* NaHgSbSe4 (space group I-4), on the lattice of NaHgSbS4: evGW0@r2SCAN computed energy gap 2.2 eV
* lanthanum hafnium nitride La2HfN (space group Immm, #71): HSE06 hybrid DFT atomic volume 26 Å3/atom
* Ag2InGaGeO6 (space group C2, #5): B3LYP atomic volume 14 Å3/atom
* francium potassium iodide FrK3I4 (space group Cmmm, #65): DFT (PBEsol) (remark: without LO-TO splitting) maximum zone-center phonon frequency (no LO-TO splitting) 116 1/cm
* K2RbTlI4 (space group P2/m): r2SCAN meta-GGA atomic volume 46 Å3/atom
* ZnAl2S4 (space group P-42m): DFT (PBEsol) computed energy gap 2.9 eV; vs experimental value: ZnAl2S4 (spinel, Fd-3m): band gap 3.42 eV
* Hg2Mg2Se3Te (space group P-4m2, #115), +1.6% equibiaxial strain in (100): r2SCAN meta-GGA (remark: without LO-TO splitting) maximum zone-center phonon frequency (no LO-TO splitting) 291 1/cm
* rocksalt lithium chloride (space group Fm-3m, #225): PBE0 computed energy gap 8.7 eV; vs experimental value: band gap 9.4 eV (NaCl structure)
* PdAuZn (space group Cm), -2.25% biaxial strain in the (001) plane, other dimensions held: HSE06 hybrid DFT computed energy gap 0.0 eV
* Cd2Zn3S4Se (space group I-4m2): MACE-MPA-0+D3(BJ) (machine-learned potential) formation energy from the elements -0.8 eV atom⁻¹
* In3Ga2B2As7 (space group R3m, #160): DFT (PBEsol) (remark: without LO-TO splitting) maximum zone-center phonon frequency (no LO-TO splitting) 625 1/cm
* In3YSb2Se6 (space group Cm, #8): DFT (PBEsol) atomic volume 27 Å3/atom
* palladium copper antimonide PdCuSb2 (space group P-3m1, #164): r2SCAN meta-GGA formation energy from the elements -0.2 eV atom⁻¹
* W-Ti-Al compound W2TiAl (space group P42/mmc, #131): DFT (PBEsol) frequency of the lowest Γ-point optical mode (negative values denote imaginary frequencies) 74.23 1/cm, phonon contribution to the basal-plane electrical resistivity at 300 K 104.1 μΩ cm, phonon-limited resistivity along the c axis at 300 K 39.65 μΩ cm, λe-ph 0.898, electronic mean free path ℓ at 300 K 1.803 nm
* Ir-In compound Ir7In (space group Fm-3m, #225): PET-MAD-S 1.6 (machine-learned potential) formation energy from the elements 0.0 eV atom⁻¹
* tantalum aluminum gallium boride Ta2AlGaB2 (space group Pm, #6): SCAN density of states within about 0.4 eV of the Fermi energy 0.345 states/eV per atom
* scandium hafnium phosphide ScHfP2 (space group P4/mmm, #123): HSE06 hybrid DFT computed energy gap 0.0 eV
* sodium magnesium mercury fluoride Na2MgHgF6 (space group R3, #146), +1% axial strain in the [1-100] direction: G0W0+BSE binding energy of the lowest zero-momentum exciton 1.794 eV, energy of the lowest optically active exciton 4.959 eV, n(589 nm) with excitonic effects 1.524
* scandium digermanide (space group Cmcm, #63), -1% equibiaxial strain in (001): HSE06 hybrid DFT density of states within about 0.2 eV of the Fermi energy 0.311 states/eV per atom, E(ε) − E(0) 1.984 meV/atom, average in-plane stress (tensile positive) -1.790 GPa
* Hf-Ir-Ga compound HfIr2Ga (space group I4/mmm, #139), -2.4% equibiaxial strain in (001): HSE06 hybrid DFT computed energy gap 0.0 eV
* Zr2Pt (space group Immm): PET-OMat-S (machine-learned potential) formation energy from the elements -0.7 eV atom⁻¹
* hafnium niobium vanadium nitride HfNbVN3 (space group P312, #149): HSE06 hybrid DFT atomic volume 11 Å3/atom
* yttrium tungsten oxide Y6WO12 (space group R-3, #148), +1.5% equibiaxial strain in (11-20): HISS+SOC computed min. direct gap 5.245 eV
* Hf3Sb2 (space group R-3m): r2SCAN+SOC atomic volume 24 Å3/atom